{"formula": "atomic F adsorbed on bare anatase TiO2(001)", "case": "θ = 0.78 nm⁻²", "xc": "r²SCAN+rVV10", "remark": "not checked against measurements; the real surface's reconstruction is left out; a bond of the surface opens", "adsorbate binding energy Eb (more negative = stronger binding) [eV]": -3.12, "ΔE_ads relative to ½ F2(g) [eV]": -2.26}
{"formula": "AlMe3 adsorbed on α-cristobalite SiO2(101) with 4.9 Cl per nm²", "case": "molecular adsorption, coverage 0.61 nm⁻²", "xc": "RPBE-D3//r²SCAN+rVV10", "remark": "not checked against measurements; counts from the monomer, though the vapour can be largely dimers; at best metastable, as a reacted form is lower in r2SCAN+rVV10", "adsorbate binding energy Eb (more negative = stronger binding) [eV]": -0.31}
{"formula": "SiH3(NMe2) adsorbed on a free monolayer of MoS2, with one top S in 16 missing", "case": "coverage 0.72 per nm², intact", "xc": "HSE06-D3//r²SCAN+rVV10", "remark": "not checked against measurements", "adsorbate binding energy Eb (more negative = stronger binding) [eV]": -0.65}
{"formula": "adsorbed H2 on amorphous HfO2 at an OH coverage of 6.7 groups per nm²", "case": "molecular adsorption, coverage 0.84 nm⁻²", "xc": "RPBE-D3//r²SCAN+rVV10", "remark": "not checked against measurements; one small patch, and a learned potential made the glass", "adsorbate binding energy Eb (more negative = stronger binding) [eV]": -0.13}
{"formula": "HCOOH on Ru(0001)", "xc": "rev-vdW-DF2", "remark": "this method missed its lab check", "adsorption energy ΔE_ads (exothermic negative) [eV]": -0.84, "E_form (ref. H2O(g), CH4(g), H2(g)) [eV]": 1.13}
{"formula": "SiPh(OMe)3 adsorbed on Si(100)-(2×1), with one OH and one H on each dimer, and every OH on the same side of the row", "case": "molecular adsorption, coverage 0.42 nm⁻²", "xc": "HSE06-D3//r²SCAN+rVV10", "remark": "not checked against measurements", "adsorbate binding energy Eb (more negative = stronger binding) [eV]": -0.99}
{"formula": "Al(CH3)Br2 on Mo(111)", "xc": "optB88-vdW//rev-vdW-DF2", "remark": "the same calculation in rev-vdW-DF2 missed its lab check", "adsorption energy ΔE_ads (exothermic negative) [eV]": -3.61, "formation energy (reference phases: Al(s), HBr(g), CH4(g), H2(g)) [eV]": -5.36}
{"formula": "ZrCp(NMe2)3 adsorbed on β-Si3N4(0001) with 6.0 F and 6.0 NH per nm²", "case": "molecular adsorption, coverage 0.67 nm⁻²", "xc": "RPBE-D3//r²SCAN+rVV10", "remark": "not checked against measurements", "adsorbate binding energy Eb (more negative = stronger binding) [eV]": -0.65}